DFT results

## CuTeSeCl in P21/c
r2SCAN+D4 results
mean atomic volume: 25 A^3/atom

## orthorhombic CuCdV₂O₆ in #71
r2SCAN results
mean atomic volume: 10 A^3/atom

## tetragonal Rb₂SiBrF₅ in #129
DD-r2SCANH with spin-orbit coupling results
excess of the smallest direct bandgap over the fundamental bandgap at the DD-r2SCANH level: 0.00 eV

## tetragonal Mn₂Co₂N in #123, double counting: fixed, kelvin: 600
PBEsol+DMFT at 600 K with a fixed double counting results
DMFT magnetic-ion character of the band-edge states (lesser of the two edge values, 0 if there is no gap or a broad band defines it): 0.0 %